First-principles data

Q: What does r2SCAN give for a sheet of WSTe (double layer, interlayer rotation 180°, S at the Te top site) (remark: doubtful)?
A: The electron affinity is 3.00 eV.

Q: What does PBE+D3(BJ) give for a sheet of ZrAsBr (parallel-stacked bilayer, As on top of As) (remark: doubtful)?
A: The electron affinity is 3.60 eV.

Q: What does LDA give for a sheet of SnBiSbS4 (two layers, parallel, S over S) (remark: doubtful)?
A: The electron affinity is 5.45 eV.

Q: What does HSE06 give for a sheet of BiSbTe3 (double layer, interlayer rotation 180°, Te at the Sb top site) (remark: doubtful)?
A: The electron affinity is 4.23 eV.

Q: What does PBEsol give for a sheet of SnO2 (parallel-stacked bilayer, O on top of O)?
A: The electron affinity is 5.99 eV.

Q: What does LDA give for a sheet of WS2?
A: The electron affinity is 3.94 eV.

Task: estimate the MS2 result for a sheet of MoS2 (two stacked monolayers, same orientation, sulfur over hollow sites) (remark: doubtful).
Answer: electron affinity 4.33 eV

Task: estimate the HSE06@PBE result for a sheet of ordered In0.5Ga0.5Se0.5Te0.5 (two monolayers stacked with a 180° twist, selenium over hollow sites) (remark: doubtful).
Answer: electron affinity 3.51 eV

Task: estimate the PBE+D3(BJ) result for a sheet of InSe (2L, θ = 180°, Se atop Se).
Answer: electron affinity 4.53 eV

Q: What does HSE06@PBE give for a sheet of ZrSSe (2L, θ = 180°, S atop S)?
A: The electron affinity is 4.79 eV.

Q: What does HSEsol give for a sheet of SnS2 (2L, θ = 180°, S atop S)?
A: The electron affinity is 5.16 eV.

Q: What does r²SCAN+rVV10 give for a sheet of PbBr2 (2L, θ = 180°, Br aligned over a deeper Br atom)?
A: The electron affinity is 4.20 eV.

Q: What does PBE+D3 give for a sheet of InTe?
A: The electron affinity is 3.83 eV.

Q: What does PBE+D3(BJ) give for a sheet of BiSbSTe2 (remark: doubtful)?
A: The electron affinity is 4.25 eV.

Task: estimate the PBEsol result for a sheet of WTe2 (parallel-stacked bilayer, Te on top of Te).
Answer: electron affinity 3.65 eV

Q: What does PBE+D3(BJ) give for a sheet of PtS2 (2L, θ = 180°, S aligned over a deeper S atom) (remark: doubtful)?
A: The electron affinity is 4.62 eV.